DFT results

Task: estimate the DFT (LDA) result for hcp elemental cadmium (P6_3/mmc) (at 2 GPa).
Answer: calculated bandgap 0.00 eV
Experimentally, Cd (P63/mmc) at ambient pressure has a band gap of 0 eV (a metal, no gap).

Task: estimate the DFT (PBE) result for orthorhombic aluminum orthoniobate (Pmn2_1).
Answer: volume 13.5 Å³ per atom

Task: estimate the PBE+D3(BJ) result for tetragonal CdSnMgO3 (P4mm) (at 2 GPa).
Answer: reciprocal of the direction-averaged inverse hole effective mass 0.650 m₀

Task: estimate the DFT (PBEsol) result for rhombohedral Ga5P2As3 (R3m) (+2.25% uniaxial strain along [11-20], other dimensions held).
Answer: average nearest-neighbor distance ⟨dNN⟩ 2.400 Å, shortest Ga–neighbor distance in the first coordination shell 2.364 Å and maximum distance from Ga to its first-shell neighbors 2.460 Å

Q: What does HSE06@PBE give for tetragonal HfZrS4 (P-4m2)?
A: The calculated smallest valence-to-conduction band gap at the same k-point is 1.870 eV.

Task: estimate the DFT (PBEsol) result for orthorhombic MgPbO2 (Amm2).
Answer: reciprocal of the direction-averaged inverse hole effective mass 0.719 m₀

Task: estimate the DFT (LDA) result for SbGaS3 (R3c) (at 0.5 GPa).
Answer: volume 20.9 Å³ per atom

Task: estimate the DFT (r2SCAN) result for Ir2Pt2GeSi3 (Pm).
Answer: electronic density of states near the Fermi level (within about 0.2 eV) 0.136 states/eV per atom

Task: estimate the DFT (PBE) result for monoclinic LaScTa2O8 (C2).
Answer: avg. NN distance at the Sc site (8 neighbors) 2.344 Å

Q: What does HSEsol give for half-Heusler yttrium platinum bismuth (+2% uniaxial strain along [111])?
A: The calculated bandgap is 0.00 eV.

Q: What does GFN1-xTB (tight binding) give for hexagonal MoNbS4 (P-6m2) (+2.4% biaxial strain in the (0001) plane)?
A: The electronic density of states near the Fermi level (within about 0.2 eV) is 0.782 states/eV per atom, the strain energy is 10.14 meV per atom and the mean in-plane normal stress in the tension-positive convention is 3.680 GPa.

Q: What does DFT (PBEsol) give for trigonal PtCu5 (P-3m1)?
A: The a is 2.607 Å, the c-axis length is 12.45 Å, the mass density is 11.63 g/cm³ and the average nearest-neighbor distance ⟨dNN⟩ is 2.522 Å.